Computed values

| Formula | Space group | System | Method | Remark | Result |
|---|---|---|---|---|---|
| gas-phase reaction CoCl2(CO) → CoCl2 + CO | - | - | a collision-limit estimate on r²SCAN-D4//PBE0-D3(BJ) | not checked against measurements; a ground state's spin is unsure | log10 of an upper bound on the high-pressure rate constant in s⁻¹ (200 °C) 9.2; log10 of an upper bound on the high-pressure rate constant in s⁻¹ (300 °C) 10.4; log10 of an upper bound on the high-pressure rate constant in s⁻¹ (400 °C) 11.2 |
| CH2CCH adsorbed on Mo(111) | - | - | rev-vdW-DF2 | - | net Bader charge on the adsorbate -1.55 e; work function change on adsorption (one adsorbate per 1.2 nm²) -0.08 eV; highest harmonic wavenumber of the adsorbate 3019 cm-1 |
| gaseous BMeF2 | - | name: difluoro(methyl)borane | binary-encounter-Bethe (BEB) theory on Hartree-Fock orbitals with an ωB97M-V threshold | not checked against measurements | total electron-impact ionization cross section at 15 eV 0.110 Å²; total electron-impact ionization cross section at 20 eV 0.927 Å²; total electron-impact ionization cross section at 30 eV 2.90 Å²; total electron-impact ionization cross section at 50 eV 4.97 Å²; total electron-impact ionization cross section at 70 eV 5.73 Å²; total electron-impact ionization cross section at 100 eV 5.98 Å² |
| amorphous HfO2 with 6.7 OH per 100 Å² of surface | - | reaction O-H* + Hf(MeCp)2Me2 → O-Hf(MeCp)2Me* + CH4 (Hf(MeCp)2Me2 = dimethylbis(methylcyclopentadienyl)hafnium) at a full inhibitor layer of aniline (bound by aniline + OH* → C6H6N* + H2O; 4.2 per nm²), less one molecule per cell,, supercell area 1.19 nm², p_gas = 10 Pa | transition-state theory on ωB97M-V//r²SCAN+rVV10 | not checked against measurements; a surface atom is drawn up, over an unknown barrier; an unconfirmed saddle; one patch of a glass that a learned potential made; with estimated vibrations | log10 of the net rate per site in s⁻¹, ignoring competing reactions (150 °C) -18.4; log10 of the net rate per site in s⁻¹, ignoring competing reactions (250 °C) -15.5; log10 of the net rate per site in s⁻¹, ignoring competing reactions (350 °C) -13.5 |
| elementary step cyclo[C(CHCH2)CHCHCHCHCH]* → cyclo[C(CHCH)CHCHCHCHCH]* + H* on the Ru(10-11) surface | - | - | harmonic transition-state theory on optB88-vdW//rev-vdW-DF2 | the same calculation in rev-vdW-DF2 missed its lab check on barriers | log10 of the forward rate constant in s⁻¹ (200 °C) 9.3; log10 of the forward rate constant in s⁻¹ (300 °C) 10.0; log10 of the forward rate constant in s⁻¹ (400 °C) 10.5; log10 of the backward rate constant in s⁻¹ (300 °C, per site at unit coverages) 7.6; log10 of the reaction probability per collision from the gas (300 °C) 0.0 |
| CF2C(O)CCO(ads) on Cu(111) | - | - | optB88-vdW//rev-vdW-DF2 | the same calculation in rev-vdW-DF2 missed its lab check | formation energy (against H2O(g), CH4(g), HF(g) and H2(g)) 8.42 eV |
| amorphous Si3N4, surface groups: 4.3 NH2/nm² + 4.3 NH/nm² | - | reaction RuCpEt(CO)2 → RuC9H10O2* (in which the surface's Si-N bond parts; RuCpEt(CO)2 = dicarbonyl(cyclopentadienyl)(ethyl)ruthenium) at a full inhibitor layer of acetic acid (bound by AcOH + NH2* → C2H3O2* + NH3; 4.3 per nm²), supercell area 1.16 nm², p_gas = 10 Pa | transition-state theory on optB88-vdW//r²SCAN+rVV10 | not checked against measurements; its edge-sharing tetrahedra may be unusually reactive; one patch of a glass that a learned potential made; the slab has a lower form; with estimated vibrations | Arrhenius activation energy of the reaction from the adsorbed state (250 °C) 1.76 eV; log10 of the rate constant of the reaction from the adsorbed state in s⁻¹ (250 °C) -6.6; log10 of the reverse rate constant in s⁻¹ (250 °C) -0.6; log10 of the forward rate per site in s⁻¹, ignoring the reverse reaction (250 °C) -11.5 |
| diamond cubic elemental silicon | Fd-3m, cubic | C_Si-Pt_Si, charge -1, spin 1/2, about Cs symmetry, nucleus: Si with 3 Si at 2.37 Å and 1 Pt at 2.40 Å, 2.4 Å from the atom with the most spin | DD-PBE0 on HSE06 geometries | - | net spin on the atom (in its Voronoi cell) 0.172 electrons |
| elementary step SiH3CH2CHCH2* → CH2CHCH2* + SiH3* on Si-terminated IrSi(011) (b < a < c setting) | - | - | rev-vdW-DF2 | not checked against measurements; a pose with a barely broken bond is lower | reaction energy (each species adsorbed separately) -1.39 eV |
| polar orthorhombic (Pca21) Hf0.5Zr0.5O2 with Sc on 12.5% of the cation sites and Nb on 12.5% of the cation sites | - | stress-free, one quasi-random Hf12Zr12Sc4Nb4O64 cell, uniform polarization reversal through the tetragonal structure | DFT (PBEsol) | the same calculation in r2SCAN+rVV10 missed its lab check; real films switch at far lower fields | intrinsic coercive field from the path's steepest slope (forward) 12.3 MV/cm; intrinsic coercive field from the path's steepest slope (backward) 13.2 MV/cm |
| oxygen vacancy in amorphous In–Ga–Zn–O (In:Ga:Zn = 1:2:1) | - | 171-atom model no. 8 | DD-PBE0 | a learned potential made the glass; not checked against measurements; corrected for the glass's own relaxation | transition level below conduction band (+2/0, between each charge's most stable site) 0.52 eV |
| beta-gallia | C2/m, monoclinic | V_Ga-H_i, charge -1, at a 4-fold site of Ga, Cs symmetry, atom: the defect's H, with 1 O as neighbours | DFT (r2SCAN) | - | distance H···O (to the nearest acceptor that the O-H faces) 2.16 Å; distance O···O (to the nearest acceptor that the O-H faces) 2.98 Å; angle O-H···O (to the nearest acceptor that the O-H faces) 140 degrees |